rVV10 predicts that VO2At (Cmcm) has a lowest Γ-point phonon frequency excluding acoustic modes (imaginary reported as negative) of 19.11 cm-1.